Calculated properties

- Co9 Nb1 Ta1 Ti1 [P4mm], +2% equibiaxial strain in (001): MS2 computed band gap 0.00 eV
- lanthanum oxide chloride [P4/nmm]: HSE06@PBE computed smallest direct gap 6.046 eV